## rhombohedral Co₃IrGe₃Sb₆Te₃ (R3̄)
r²SCAN results
net magnetization: 0.00 μB per atom

## Ni2V8O15 (C2/c)
r²SCAN results
net magnetization: 0.40 μB per atom

## cubic CuIn₂S₄ (Fd3̄m)
r²SCAN results
net magnetization: 0.00 μB per atom

## cubic MnNi₄Al₃ (Im3̄m)
r²SCAN results
net magnetization: 0.00 μB per atom

## Cs3RbHf2O6 (Ama2)
r²SCAN results
net magnetization: 0.00 μB per atom

## orthorhombic actinium oxide (Cmcm)
r²SCAN results
net magnetization: 0.00 μB per atom

## rhombohedral LiCo₄GaO₈ (R3̄m)
r²SCAN+U results
net magnetization: 0.00 μB per atom

## rhombohedral CsTa₃O₈ (R3̄m)
HSE06 results
net magnetization: 0.00 μB per atom

## KN3H (P1)
HSEsol results
net magnetization: 0.00 μB per atom

## trigonal Mg₂InBi₂ (P3̄m1)
r²SCAN results
net magnetization: 0.00 μB per atom

## OsB4 (I41/acd)
HSE06 results
net magnetization: 0.00 μB per atom

## monoclinic CoFe₃IrS₁₃ (P2₁)
r²SCAN results
net magnetization: 0.00 μB per atom

## Ba4HfTi3O12 (R3m)
r²SCAN results
net magnetization: 0.00 μB per atom

## orthorhombic Cs₂BiSb (P2₁2₁2₁)
r²SCAN results
net magnetization: 0.00 μB per atom

## rhombohedral Mo₄Ga₃Al₁₇ (R32)
r²SCAN results
net magnetization: 0.00 μB per atom

## monoclinic CsAlSe₂ (C2/c)
r²SCAN results
net magnetization: 0.00 μB per atom

## SbAs3O6 (P21)
r²SCAN results
net magnetization: 0.00 μB per atom

## Tl3Ir5Te10 (C2/m)
r²SCAN results
net magnetization: 0.00 μB per atom

## rhombohedral HfGeBr₆ (R3)
r²SCAN results
net magnetization: 0.00 μB per atom

## rhombohedral NiRhO₃ (R3̄)
r²SCAN results
net magnetization: 0.60 μB per atom

## orthorhombic InS (Pnnm)
r²SCAN+rVV10 results
net magnetization: 0.00 μB per atom

## tetragonal Tl₂GaAlTe₄ (I4̄2m)
r²SCAN results
net magnetization: 0.00 μB per atom

## palmierite-type Ba3Nb2O8 (R-3m)
r²SCAN results
net magnetization: 0.00 μB per atom

## trigonal Ga₂BAsS₂ (P3m1)
r²SCAN+rVV10 results
net magnetization: 0.00 μB per atom